Calculations on a C atom (in a molecule with no bond to the surface; bonded to 3 F and C) of intact adsorbed CF3COOH on non-crystalline SiO₂ carrying 4.1 OH per nm² of surface (coverage 0.69 × 10¹⁴ cm⁻²) with r²SCAN ΔSCF on r²SCAN+rVV10 geometries (remark: its lab check passed, but had no case like this; one small patch, and a learned potential made the glass; the surface is metastable, as it has a lower form) yield a core-level C 1s binding energy (from the vacuum level of the adsorbate-free surface, calibrated to one measured line) of 298.27 eV.